Simulation summary

LAK predicts that In5AlP5As (P3m1) has a computed bandgap energy of 1.4 eV.

DFT-PBEsol gives MoSi2C3 (Cmc2_1) a volume of 11 Å³/atom.

DFT-r2SCAN gives Ag5CoAl4 (P4/mmm) a N(E) within ~0.2 eV of EF of 0.427 states/eV per atom, a spin polarization near the Fermi level of -23.83 % and a highest spin magnetic moment among all atomic sites of 1.819 Bohr magnetons.

MACE-MPA-0 (machine-learned potential) gives NiCu4 (P4_2/m) a volume of 12 Å³/atom.

DFT-PBEsol gives CeSeF (P6_3/mmc) a net spin moment of 0.3 μB/atom.

MACE-MPA-0 (machine-learned potential) gives In2B2PAsSb2 (Amm2) a lowest Γ-point phonon frequency excluding acoustic modes (imaginary reported as negative) of 14.37 cm^-1.

DFT-PBEsol gives scheelite-type BaWO4 (I4_1/a) (-1% biaxial strain in the (100) plane) a volume of 16 Å³/atom.

DFT-r2SCAN gives Al2Au2Sn (P3m1) a ρ of 8.984 g/cm3, an average distance from each atom to its closest neighbor of 2.616 Å, a lattice constant a of 4.303 Å, a length of lattice vector c of 6.530 Å and an average Al-site bond length (first coordination sphere) of 2.772 Å.